DFT results

According to GGA-PBEsol, Ta2MnFe [Fm-3m] has a net magnetic moment μ of 0.2 Bohr magnetons per atom.
According to r²SCAN, the ilmenite-type sodium manganese trichloride(10$\bar{1}$1) surface (16.2 Å thick) has an electron affinity (EA) of 2.7 eV.
At the r²SCAN level, Sn$_3$Pd$_{12}$Ca [P4/mmm] shows an electronic DOS in a window of about ±0.4 eV centered on the Fermi energy of 0.511 states/eV per atom.
At the r²SCAN level, a neutral Br-site vacancy (V$_{\mathrm{Br}}$) in ZrCs$_2$Cl$_4$Br$_2$ [C2/m] (36-atom supercell) shows an average outward relaxation of the first-neighbor shell around the defect of 0.231 Å and a max. displacement of host atoms of 0.414 Å.